B$_{6}$O$_{12}$SZn$_{4}$ (space group No. 217), at T = 600 K / r²SCAN / four-phonon percentage of the total scattering rate of heat-carrying phonons 9 / coherence contribution to lattice thermal conductivity in percent 7
AgAlGe$_{2}$O$_{6}$ (space group No. 15), Ge-on-Al antisite, in equilibrium with the competing phases the host would decompose into / r2SCAN with HSE06 band edges / ΔE$_{f}$(q = +1) with the Fermi energy at the VBM -0.69 eV / ΔE$_{f}$(q = -1) with the Fermi energy at the VBM 4.92 eV
lanthanum iron carbide LaFeC (space group No. 69) / r2SCAN with spin–orbit coupling / orbital magnetic moment of iron with spins along c 0.014 μ_B
half-Heusler CoSnV (space group No. 216), holes / HSE06 with spin–orbit coupling / maximum power factor per unit relaxation time (PF/τ) at 300 K 47 ×10¹⁰ W/(m K² s) / maximum power factor per unit relaxation time (PF/τ) at 600 K 100 ×10¹⁰ W/(m K² s) / maximum power factor per unit relaxation time (PF/τ) at 900 K 120 ×10¹⁰ W/(m K² s)